Task: estimate the PBEsol on r2SCAN+rVV10 geometries result for a freestanding HfO₂ membrane with (111) faces and 3 cation layers, derived from the polar oIII polymorph (Pca2_1) (polar axis along c, clean surfaces) (remark: not checked against measurements).
Answer: energy of the crystal that it was cut from relative to the bulk monoclinic (P21/c) phase 60.0 meV per cation and vacuum level at the polarization's positive face minus that at its negative face -1.08 eV

Q: What does harmonic transition-state theory on RPBE//rev-vdW-DF2 give for the reaction CCHCHCHCHC* + O* → CCHCHCHCC* + OH* on Ir(111)?
A: The log10 of the forward rate constant in s⁻¹ (200 °C, per site at unit coverages) is -2.5, the log10 of the forward rate constant in s⁻¹ (300 °C, per site at unit coverages) is 0.4, the log10 of the forward rate constant in s⁻¹ (400 °C, per site at unit coverages) is 2.4 and the log10 of the backward rate constant in s⁻¹ (300 °C, per site at unit coverages) is 2.0.

Task: estimate the ωB97M-V//r2SCAN+rVV10 result for acetic acid adsorbed on fluorinated monoclinic ZrO2(-111), with 18.0 F per nm² (not dissociated, surface concentration 0.75E14 cm-2) (remark: not checked against measurements; the surface is metastable, as it has a lower form; a bond of the surface opens).
Answer: adsorption energy (negative if bound) -1.46 eV

Q: What does RPBE//rev-vdW-DF2 give for BOC(CH3)(CHC(CH3)(O)) adsorbed on Rh(211) (remark: the same calculation in rev-vdW-DF2 missed its lab check)?
A: The formation energy (against BH3(g), H2O(g), CH4(g) and H2(g)) is 3.98 eV.